DFT results

Formula & Symmetry & Case & Theory & Remark & Result \\
\hline
Mg$_{6}$SiCTe$_{2}$ & Fm$\bar{3}$m, cubic & - & r2SCAN & - & hole mass (harmonic mean over directions) 0.286 m_e; highest zone-centre vibration of the computed cell 565.9 cm⁻¹ \\
Cs$_{2}$LiCrBr$_{6}$ & P$\bar{3}$m1, trigonal & - & HSE06 & - & calculated band gap 2.86 eV \\
Ru2NiCu & P4/mmm & Li substituting for Cu, 1 in 9 & HSE06 & doubtful: it includes the strain energy of another functional's geometry & substitution energy -0.22 eV \\
Mg$_{2}$La$_{3}$Au$_{3}$Sn & Amm2, orthorhombic & - & r²SCAN+SOC & doubtful: it includes the strain energy of another functional's geometry & formation energy -0.83 eV per atom \\